IrPSe4 (space group P2/m); r2SCAN+rVV10; V/N 21.5 Å^3/atom
G-phase Zr6Co16Ge7; r2SCAN, quasi-harmonic to first order; mean linear thermal expansion coefficient at room temperature from r2SCAN 10.27 10⁻⁶/K; r²SCAN mean coefficient of linear thermal expansion (CLTE) between 300 and 1000 K 11.1 10⁻⁶/K; r2SCAN-calculated mean Grüneisen constant at room temperature 1.80; r2SCAN thermal pressure coefficient at room temperature 5.20 MPa/K